Calculated properties

Within DFT-r2SCAN, Co<sub>4</sub>MgIn<sub>3</sub> in #123 is found to have a volume of 14 Å³ per atom.
NbNi<sub>2</sub>Al<sub>8</sub> in #71 ((100)-plane biaxial strain: +3%) was studied in DFT-r2SCAN, where its volume equals 15 Å³ per atom.